Simulation summary

* gas-phase dissociation Zr(MeCp)Me(OMe) → ZrMe(OMe) + MeCp: PBE0-D3(BJ)//ωB97X-D3(BJ) (remark: not checked against measurements; a ground state's spin is unsure) bond dissociation energy at 0 K 4.52 eV
* the gas-phase dissociation RhCp(cod) → Rh(cod) + Cp, cod: 1,5-cyclooctadiene: r2SCAN-D4//ωB97X-D3(BJ) (remark: not checked against measurements) bond dissociation energy at 0 K 3.89 eV
* the gas-phase dissociation Al(iPr)Cl2 → AlCl2 + iPr: CCSD(T)//ωB97X-D3(BJ) (remark: not checked against measurements) bond dissociation energy at 0 K 3.17 eV
* vapor-phase Ru(CO)(PF₃) splitting into neutral Ru(CO) and PF₃ fragments: r2SCAN-D4//ωB97X-D3(BJ) (remark: not checked against measurements; a ground state's spin is unsure) bond dissociation energy at 0 K 1.84 eV
* the gas-phase dissociation Si(CF3) → Si + CF3: CCSD(T)//ωB97X-D3(BJ) (remark: not checked against measurements) bond dissociation energy at 0 K 2.82 eV
* the gas-phase dissociation LaCl3(NCMe) → LaCl3 + MeCN, NCMe: acetonitrile: PBE0-D3(BJ)//ωB97X-D3(BJ) (remark: not checked against measurements) bond dissociation energy at 0 K 1.14 eV
* gas-phase dissociation Se(OH)(OEt) → Se(OH) + OEt: PBE0-D3(BJ)//ωB97X-D3(BJ) (remark: not checked against measurements; a structure keeps a stray imaginary mode) bond dissociation energy at 0 K 2.28 eV
* the gas-phase dissociation HfCp → Hf + Cp: B2GP-PLYP-D3(BJ)//ωB97X-D3(BJ) (remark: not checked against measurements; spin-contaminated; an atom's spin-orbit lowering may be too small) bond dissociation energy at 0 K 4.32 eV
* removal of one bromine atom from an isolated SOBr₂ molecule to leave SOBr: PBE0-D3(BJ)//ωB97X-D3(BJ) (remark: not checked against measurements) bond dissociation energy at 0 K 1.65 eV
* gas-phase dissociation InHMe2 → InMe2 + H: r2SCAN-D4//ωB97X-D3(BJ) (remark: not checked against measurements) bond dissociation energy at 0 K 2.89 eV
* gas-phase dissociation Zr(NMe2) → Zr + NMe2: r2SCAN-D4//ωB97X-D3(BJ) (remark: not checked against measurements; a ground state's spin is unsure; an atom's spin-orbit lowering may be too small) bond dissociation energy at 0 K 3.41 eV
* the gas-phase dissociation Ni(CO)(PH3) → Ni(PH3) + CO: ωB97M-V//ωB97X-D3(BJ) (remark: not checked against measurements) bond dissociation energy at 0 K 1.96 eV
* gas-phase dissociation Mo(PhEt)(CO)2 → Mo(CO)2 + PhEt, PhEt: ethylbenzene: ωB97M-V//ωB97X-D3(BJ) (remark: not checked against measurements; a ground state's spin is unsure) bond dissociation energy at 0 K 3.08 eV
* gas-phase dissociation Mg(SMe)2 → Mg(SMe) + SMe: r2SCAN-D4//ωB97X-D3(BJ) (remark: not checked against measurements) bond dissociation energy at 0 K 3.04 eV
* removal of one chlorine atom from an isolated BCl(OH₂) molecule to leave B(OH₂): PBE0-D3(BJ)//ωB97X-D3(BJ) (remark: not checked against measurements) bond dissociation energy at 0 K 5.03 eV
* removal of one oxygen atom from an isolated HfOI₂ molecule to leave HfI₂: CCSD(T)//ωB97X-D3(BJ) (remark: not checked against measurements) bond dissociation energy at 0 K 7.49 eV
* vapor-phase W(C₆H₆)₂ splitting into neutral W(C₆H₆) and C₆H₆ fragments: ωB97M-V//ωB97X-D3(BJ) (remark: not checked against measurements; a ground state's spin is unsure) bond dissociation energy at 0 K 4.10 eV
* removal of one oxygen atom from an isolated WO₂F₂ molecule to leave WOF₂: ωB97M-V//ωB97X-D3(BJ) (remark: not checked against measurements) bond dissociation energy at 0 K 6.85 eV
* the gas-phase dissociation BMe2(OMe) → BMe2 + OCH3: r2SCAN-D4//ωB97X-D3(BJ) (remark: not checked against measurements) bond dissociation energy at 0 K 5.47 eV
* gas-phase dissociation SiF3(OPh) → SiF2(OPh) + F: B2GP-PLYP-D3(BJ)//ωB97X-D3(BJ) (remark: not checked against measurements) bond dissociation energy at 0 K 6.94 eV
* gas-phase dissociation AuCl(PMe3) → Au(PMe3) + Cl: PBE0-D3(BJ)//ωB97X-D3(BJ) (remark: not checked against measurements) bond dissociation energy at 0 K 4.64 eV
* gas-phase dissociation ZrCpH2 → ZrH2 + Cp: PBE0-D3(BJ)//ωB97X-D3(BJ) (remark: not checked against measurements) bond dissociation energy at 0 K 4.59 eV
* the gas-phase dissociation SbH3 → SbH2 + H: ωB97M-V//ωB97X-D3(BJ) (remark: not checked against measurements) bond dissociation energy at 0 K 2.77 eV
* vapor-phase Zn(GeH₃)Cl splitting into neutral ZnCl and GeH₃ fragments: r2SCAN-D4//ωB97X-D3(BJ) (remark: not checked against measurements) bond dissociation energy at 0 K 2.88 eV